Calculations on holes in beta-FeP4 (C2/c) with r2SCAN with spin–orbit coupling (remark: The undoped crystal's own electrons and holes change the coefficient by 10 μV/K or more up to 10¹⁸ per cm³ at 900 K, and the second set's often at heavier doping and lower temperature too. Those values hang on the gap, and on giving electrons and holes the same relaxation time. r2SCAN usually makes a gap too narrow) yield a Seebeck coefficient at 600 K (doping 1e+18 per cm³) of 688 μV/K, a Seebeck coefficient at 600 K (doping 1e+19 per cm³) of 490 μV/K, a Seebeck coefficient at 600 K (doping 1e+20 per cm³) of 294 μV/K and a Seebeck coefficient at 600 K (doping 1e+21 per cm³) of 112 μV/K.